Computed values

According to RPBE on rescaled r2SCAN geometries, a freestanding 3.9 nm thick membrane with (100) surface orientation, made of PtAl (#198) (32 atomic layers, both surfaces Al/Pt-terminated and cleaved 0.92 Å above the next Al/Pt layer) has a N(E_F) of 0.153 states/(eV atom). According to LDA on PBEsol geometries, randomly distributed Al vacancies in trititanium aluminide (Ti3Al) (#194) (concentration 25% on the aluminum sublattice, 6.2 per 100 sites overall) (remark: the lattice partly rebuilt itself on relaxing; a cell changed shape, which a film might not allow; not fully relaxed) has a N(E_F) of 1.2 states/(eV atom). According to r2SCAN on PBEsol geometries, silver atoms randomly occupying rhodium lattice sites in elemental rhodium (Rh) (#225) (2.9 defects per 100 lattice sites) has a N(E_F) of 1.2 states/(eV atom). According to LDA on PBEsol geometries, germanium atoms randomly occupying aluminum lattice sites in copper dialuminide (CuAl2) (#140) (concentration 4% on the aluminum sublattice, 2.9 per 100 sites overall) has a N(E_F) of 0.32 states/(eV atom). According to LDA on PBEsol geometries, hafnium atoms randomly occupying ruthenium lattice sites in elemental ruthenium (Ru) (#194) (12.0 defects per 100 lattice sites) has a N(E_F) of 0.85 states/(eV atom). According to r2SCAN on PBEsol geometries, a-Ru36Si54O10 (prepared by the melt-quenching technique) (remark: its elements have begun to separate, so it may depend on the cell's size; a learned potential made the glass) has a DOS at the Fermi level of 0.26 states/(eV atom). According to PBEsol, anti-site disordering in titanium trialuminide (Al3Ti) (#139) (D0₂₂, LRO parameter 0.75 on a scale from 0 (random) to 1 (ordered), ferromagnetic initial moments) (remark: relaxed without spin) has a N(E_F) of 0.50 states/(eV atom) and a total energy per atom referenced to the perfect lattice of 0.104 eV/atom. According to RPBE on rescaled r2SCAN geometries, a free-standing [110] nanowire (d = 1.27 nm) of tantalum(IV) carbide (TaC) (#225) (modeled as a periodic Ta18C18 cell of 36 atoms) (remark: functionals differ widely on its moments; its moments gain little, and may vanish with more k-points; another spin state competes) has a N(E_F) of 0.406 states/(eV atom). At the LDA on PBEsol geometries level, randomly distributed Si vacancies in dicobalt silicide (Co2Si) (#62) (19% of Si sites or 6.2 defects per 100 total sites, initial magnetic moments parallel) (remark: any ferromagnetism of this host is weak, and may not be real; not fully relaxed) shows a N(E_F) of 1.2 states/(eV atom). According to r2SCAN, a freestanding 1.94 nm thick membrane with (10-10) surface orientation, made of Al3Ir (#194) (16 atomic planes, top and bottom surfaces terminated by aluminum) (remark: partly reconstructed from the ideal cut) has a N(E_F) of 0.175 states/(eV atom). At the PBEsol on rescaled r2SCAN geometries level, a freestanding 1.46 nm thick membrane with (110) surface orientation, made of platinum dialuminide (PtAl2) (#225) (number of atomic layers N = 7) shows a N(E_F) of 0.424 states/(eV atom). At the r2SCAN on PBEsol geometries level, nickel atoms randomly occupying aluminum lattice sites in scandium trialuminide (Al3Sc) (#221) (concentration 4% on the aluminum sublattice, 2.9 per 100 sites overall) shows a N(E_F) of 0.31 states/(eV atom).